DFT results

[PBE0-D3(BJ)/SMD//B3LYP-D4] aqueous cleavage of the Si-Si bond of SiF2-Si on an edge of a ten-atom cage cut from silicon and capped with H, as on a (100) face (a cluster model of silicon) by acid hydrolysis with H3O⁺, extra explicit waters: 3, etchant: 1 M, mechanism: associative (remark: this method missed its lab check; probably too high, as the hydronium must stay beside the bond): Gibbs energy of the reactant complex relative to the separated reactants (25 °C) = 35.3 kJ/mol, Gibbs energy of the first intermediate relative to the separated reactants (adduct, 25 °C) = 73.3 kJ/mol, Gibbs energy of the second intermediate relative to the separated reactants (adduct, 25 °C) = 87.4 kJ/mol, Gibbs energy of the third intermediate relative to the separated reactants (with the bond broken and a new group on the center, 25 °C) = 117.1 kJ/mol, Gibbs energy of the product complex relative to the separated reactants (25 °C) = -33.0 kJ/mol